DFT results

ordered Mg$_{0.4}$Hg$_{0.4}$Zn$_{0.2}$Te (I$\bar{4}$m2) by mTASK → m$_{h}$* (harmonic average over directions) 0.346 m_0
MnTl$_{2}$FCl$_{3}$ (Immm) by PBEsol (remark: not the ground state) → m$_{h}$* (harmonic average over directions) 0.800 m_0, isotropic shear modulus μ (Hill approximation) 7.79 GPa, Young's modulus (Voigt–Reuss–Hill average) 21.70 GPa, highest spin magnetic moment among all atomic sites 4.188 μ_B, ν$_{H}$ 0.393, v$_{L}$ (polycrystal) 2.752 km/s
SnMgPb$_{3}$Se$_{5}$ (R$\bar{3}$m), R-3m order with 33% unlike pairs by r2SCAN → m$_{h}$* (harmonic average over directions) 0.146 m_0, relative energy vs. R3m ordering 0.033 meV atom⁻¹
C$_{16}$H$_{4}$F$_{10}$N$_{4}$ (P$\bar{1}$), at 1 GPa by r²SCAN+D3(BJ) (remark: doubtful) → m$_{h}$* (harmonic average over directions) 2.359 m_0
LaSiO (R-3m) by MS1 → m$_{h}$* (harmonic average over directions) 1.432 m_0, median photon energy of the optical transitions 3.900 eV
InHgTeI (P3m1), -0.8% biaxial strain in the (0001) plane by MGGAC → m$_{h}$* (harmonic average over directions) 0.437 m_0
Ga$_{2}$ZnAg$_{2}$S$_{5}$ (Cm), -0.5% biaxial strain in the (001) plane by WC → m$_{h}$* (harmonic average over directions) 0.773 m_0
Sn2H2Cl4 (P21/c) by TM → m$_{h}$* (harmonic average over directions) 2.337 m_0